Simulation summary

Calculations on potassium aluminum sulfate (KAl(SO4)2) [P-3, no. 147] with r²SCAN yield a mass density of 2.78 g/cc, a formation energy ΔEcp relative to the most competing phases of -34 meV per atom and a cohesive energy of the solid of 4.82 eV atom⁻¹. Measurements on KAl(SO4)2 (anhydrous alum, trigonal P321) find a density of 2.796 g/cm³.
Calculations on AlVO4 [Cmm2] with r2SCAN+rVV10 yield a formation energy of -2.86 eV atom⁻¹.
With rev-vdW-DF2, we obtain for Cd2OF2 [P-4m2, no. 115] a cell volume per atom of 14.7 A^3/atom.
With phonons alone in PBEsol, at 300 K, we obtain for Na2BH4 [P21/m, no. 11] a 300 K mean free path of conduction electrons of 6.1 nm.
Calculations on the strontium tantalum oxide Sr2TaO4 [I4/mmm, no. 139] with r2SCAN+rVV10 yield a mass density of 6.91 g/cc, a formation energy ΔEcp relative to the most competing phases of 82 meV per atom, a cohesive energy of the solid of 6.50 eV atom⁻¹ and a DOS at EF of 0.27 per eV per atom.
With r²SCAN, we obtain for the sodium gallium sulfide NaGaS2 [I4/mcm, no. 140] a formation energy of -1.06 eV atom⁻¹.
With at 0 K, r2SCAN, we obtain for rubidium germanium iodide (RbGeI3) [R3c, no. 161] a largest linear electro-optic coefficient at constant strain of 47.00 pm/V, a highest clamped EO figure of merit n³r of 528.9 pm/V and a clamped (n³r/ε)_max with ε along the field of 45.74 pm/V.
With r²SCAN, we obtain for CuCd2AlTe4 [I-42m] a r2SCAN electronic dielectric constant of 8.04.
Calculations on Pr4O5Se [Pm, no. 6] with r²SCAN yield a cell volume per atom of 18.4 A^3/atom.
Calculations on the yttrium manganese hydride YMn2H6 [F-43m, no. 216] with r²SCAN yield a mass density of 4.63 g/cc, a formation energy ΔEcp relative to the most competing phases of -36 meV per atom and a cohesive energy of the solid of 3.11 eV atom⁻¹.
Calculations on K2I3Br [C2/m] with r2SCAN+rVV10 yield a mass density of 3.76 g/cc and a cohesive energy of the solid of 2.45 eV atom⁻¹.
With r2SCAN+rVV10, we obtain for chalcopyrite CuBS2 a mass density of 4.12 g/cc, a formation energy ΔEcp relative to the most competing phases of -23 meV per atom and a cohesive energy of the solid of 4.61 eV atom⁻¹.
With AMSET (r2SCAN's bands fitted to HSE06's, with spin-orbit coupling), we obtain for the zinc beryllium selenide ZnBe4Se5 [R3m, no. 160] (temperature: 300, bands: hse06, carriers: holes, doping: 19) a p-type carrier mobility at 300 K computed with AMSET of 119 cm² V⁻¹ s⁻¹, a hole drift mobility along the second-best axis at T = 300 K from AMSET of 178 cm² V⁻¹ s⁻¹, a relative contribution of polar optical phonons to hole scattering in the pure crystal at 300 K of 69 %, a hole POP scattering rate at 300 K (undoped crystal) of 17.6 per ps, a hole drift mobility μ computed using AMSET at a carrier density of 10¹⁹ cm⁻³ and 300 K of 59 cm² V⁻¹ s⁻¹ and a σ (p = 10¹⁹ cm⁻³, 300 K, AMSET) of 94 S/cm.
With r²SCAN, we obtain for intermetallic Ni2MnAl [Fm-3m, no. 225] a mass density of 6.91 g/cc, a formation energy ΔEcp relative to the most competing phases of -14 meV per atom, a cohesive energy of the solid of 4.53 eV atom⁻¹ and a DOS at EF of 0.77 per eV per atom.
With r2SCAN+rVV10, we obtain for LuHBr [P4/nmm, no. 129] a cell volume per atom of 17.7 A^3/atom.
With r2SCAN+rVV10, we obtain for CdBeGeSe4 [I-4, no. 82] a mass density of 5.06 g/cc, a formation energy ΔEcp relative to the most competing phases of 18 meV per atom and a cohesive energy of the solid of 3.46 eV atom⁻¹.